Calculated properties

orthorhombic MgNi2H3 (Cmce, no. 64) by r²SCAN => average QTAIM charge of Mg 1.64 e, average QTAIM charge of Ni -0.19 e, average QTAIM charge of H -0.42 e
orthorhombic Ag2PdBr4 (Cmce, no. 64) by r2SCAN+rVV10 => average QTAIM charge of Ag 0.53 e, average QTAIM charge of Pd 0.48 e, average QTAIM charge of Br -0.38 e